First-principles data

compound & space group & case & method & result \\
\hline
In$_{5}$As$_{3}$S$_{3}$ & #25 & (010) slab & DFT (r2SCAN) & E$_{surf}$ 0.55 J m-2 \\
MnInO$_{3}$ & #185 & - & r2SCAN+U & E$_{f}$(V_O) at the surface 2.89 eV \\
Gd$_{3}$InO$_{6}$ & #148 & neutral O-site vacancy (V$_{O}$), O-rich & DFT (r2SCAN) & defect formation energy 5.51 eV \\
Mg$_{4}$Al$_{3}$Cr$_{4}$AsS$_{16}$ & #10 & (10$\bar{2}$) slab & DFT (r2SCAN) & E$_{surf}$ 0.86 J m-2 \\
Sc$_{4}$S & #166 & (01$\bar{1}$5) slab & r2SCAN+rVV10 & E$_{surf}$ 1.10 J m-2 \\
AlS & #194 & (0001) slab & DFT (r2SCAN) & E$_{vac}$ − E$_{VBM}$ 6.24 eV \\
Cu$_{2}$GeO$_{3}$ & #9 & C-for-O substitution (C$_{O}$) & the study of a defect (r2SCAN, against HSE06's band edges) & mid-gap defect formation energy in the most favourable chemical-potential limit 3.66 eV; defect formation energy E$_{f}$ (most stable site, E$_{F}$ at mid-gap, growth conditions favoring the defect) 3.66 eV \\
MgNiSb2 & P-3m1 & (01-11) surface, no spin & DFT (r2SCAN) & vacuum work function 4.06 eV \\